First-principles data

Task: estimate the GFN1-xTB (tight binding) result for trigonal PbSi3C4 [P3m1] (+1.5% [11-20] uniaxial strain) (remark: without LO-TO splitting).
Answer: top zone-centre optical mode 853 cm^-1